When an O atom (bonded to 3 Ga; 3.81 Å from the defect) at an O vacancy (charge +2; the missing O was bonded to 2 In and 2 Ga; nearest metals Ga at 1.7 Å, Ga at 2.2 Å, In at 2.5 Å, In at 2.9 Å and Ga at 3.1 Å) in amorphous indium-gallium oxide (1:5 In:Ga) is calculated with LAK on r²SCAN geometries (remark: such values missed their lab check; a learned potential made the glass; includes a lasting rearrangement of the glass), the nuclear quadrupole coupling constant C_Q of ¹⁷O is 4.80 MHz.
When 2H-MoTe2 (space group P63/mmc) with Nb replacing 2% of the Mo atoms (2.6×10²⁰ cm⁻³) (bulk layered crystal, periodic array of neutral dopants, at the undoped r2SCAN+rVV10 lattice, no spin-orbit coupling) is calculated with LAK on r²SCAN+rVV10 geometries (remark: the same calculation in HSE06 missed its lab check; the sampled k-points may miss some valleys), the hole Drude effective mass is 1.19 m0 and the unscreened Drude plasma energy is 0.549 eV.